Simulation summary

Task: estimate the harmonic transition-state theory on rev-vdW-DF2 result for SiHF2(ads) → SiHF(ads) + F(ads) on the Mo(110) surface (remark: this method missed its lab check on barriers).
Answer: log10 of the forward rate constant in s⁻¹ (200 °C) 7.8, log10 of the forward rate constant in s⁻¹ (300 °C) 8.6, log10 of the forward rate constant in s⁻¹ (400 °C) 9.3 and log10 of the backward rate constant in s⁻¹ (300 °C, per site at unit coverages) 6.9

Task: estimate the harmonic transition-state theory on optB88-vdW//rev-vdW-DF2 result for the reaction cyclo[C(C(C)(CH3))CCC(CH2)CHCH]* → cyclo[C(C(C)(CH3))CCC(CH)CHCH]* + H* on Ru(0001) (remark: the same calculation in rev-vdW-DF2 missed its lab check on barriers).
Answer: log10 of the forward rate constant in s⁻¹ (200 °C) 4.8, log10 of the forward rate constant in s⁻¹ (300 °C) 6.2, log10 of the forward rate constant in s⁻¹ (400 °C) 7.3 and log10 of the backward rate constant in s⁻¹ (300 °C, per site at unit coverages) 9.2

Q: What does harmonic transition-state theory on r2SCAN+rVV10//rev-vdW-DF2 give for the reaction Al(hfac)(CH3)2* → Al(hfac)(CH3)* + CH3* on Rh(111) (hfac: hexafluoroacetylacetonate) (remark: the same calculation in rev-vdW-DF2 missed its lab check on barriers; a bond is so stretched that an adsorbate may be little more than its pieces; the barrier may be far too high, as the path may not begin at the reactant's lowest pose; the path may not begin at the reactant's pose; the slab's lower magnetic state isn't used)?
A: The log10 of the forward rate constant in s⁻¹ (200 °C) is 8.5, the log10 of the forward rate constant in s⁻¹ (300 °C) is 9.1 and the log10 of the forward rate constant in s⁻¹ (400 °C) is 9.6.

Task: estimate the harmonic transition-state theory on rev-vdW-DF2 result for dissociation of adsorbed SiBr3Cl into SiBr2Cl* and Br* on Si-terminated t-MoSi2(112) (tetragonal) (remark: this method missed its lab check on barriers).
Answer: log10 of the forward rate constant in s⁻¹ (200 °C) 8.3, log10 of the forward rate constant in s⁻¹ (300 °C) 9.1, log10 of the forward rate constant in s⁻¹ (400 °C) 9.6, log10 of the backward rate constant in s⁻¹ (300 °C, per site at unit coverages) -5.0 and log10 of the reaction probability per collision from the gas (300 °C) -3.7

Task: estimate the harmonic transition-state theory on RPBE//rev-vdW-DF2 result for the reaction CH2CCHCH* → CH2CCHC* + H* on Ir(111).
Answer: log10 of the forward rate constant in s⁻¹ (200 °C) 8.6, log10 of the forward rate constant in s⁻¹ (300 °C) 9.3, log10 of the forward rate constant in s⁻¹ (400 °C) 9.9 and log10 of the backward rate constant in s⁻¹ (300 °C, per site at unit coverages) 8.8